a bilayer of boron phosphide on WSSe (Se-W-S from the bottom) in AbA Ab stacking, sites lettered from the bottom, anions in capitals, strained to a common lattice by HSE06-D3(BJ) on r²SCAN+rVV10 geometries (remark: not checked against measurements; sensitive to the layer spacing, which this method didn't relax) -> total energy relative to AbA Bc stacking 65.77 meV per unit cell